Simulation summary

When FeNi4Ir (Cmmm) is calculated with DFT-r2SCAN (remark: metallic, and in good metals electrons carry most of the heat), the Pugh ratio (K/G) is 2.13, the longitudinal wave speed c_L is 5.66 km/s, the transverse speed of sound is 3.04 km/s, the mean sound velocity v_m is 3.40 km/s, the Debye temp. is 448 K and the glass limit of κ_lat is 1.3 W/m·K.

When Ba2SrGa2O6 (I4/mmm) is calculated with DFT-r2SCAN, the ΔE_f is -2.59 eV per atom.

When AgAu4Sn (C2/m) is calculated with DFT-r2SCAN, the unscreened intraband plasma energy is 7.17 eV, the unscreened plasma energy (minimum over polarisation directions) is 6.81 eV, the negative of the ratio of the real to the imaginary part of the permittivity at 633 nm is 1.4, the solar energy absorption of an opaque layer is 22 %, the VLT (10 nm film) is 30 % and the width of the photon-energy range with hyperbolic dispersion is 0.00 eV.

We ran DFT-r2SCAN on YNi2B2C (I4/mmm) and found that its Y 4d orbital occupancy per atom is 1.9, its occupied Y 4d band center relative to the Fermi level is -4.00 eV, its Ni 3d orbital occupancy per atom is 8.8, its occupied Ni 3d band center relative to the Fermi level is -2.60 eV, its B 2p orbital occupancy per atom is 2.6 and its occupied B 2p band center relative to the Fermi level is -4.92 eV.

When LiAuCl4 (C2/c) is calculated with DFT-r2SCAN, the elastic constant C11 is 18.1 GPa, the elastic constant C12 is 8.9 GPa, the elastic constant C13 is 4.2 GPa, the elastic constant C22 is 13.3 GPa, the elastic constant C23 is 9.3 GPa and the elastic constant C33 is 22.0 GPa.

We ran r2SCAN+rVV10 on Os-189 Moessbauer spectrometry of RbOsCl2F6 (Pmmn) and found that its Os isomer shift relative to a ¹⁸⁹Ir source is 0.20 mm/s.

When Pd3Sn (Pmmn) is calculated with DFT-r2SCAN, the CIELAB lightness L* is 80, the CIELAB a* is 1, the b* coordinate in CIELAB colour space is 4 and the C* is 4.

When Rb2KErCl6 (P21/c) is calculated with r2SCAN+rVV10 shifted to the HSE06 gap, the long-wavelength limit of the optical refractive index n_∞ is 1.62, the electronic part of the relative permittivity (ε_el) is 2.62, the index of refraction at 589 nm is 1.64, the birefringence in the long-wavelength limit is 0.004, the birefringence at 589 nm is 0.004 and the Abbe coefficient is 46.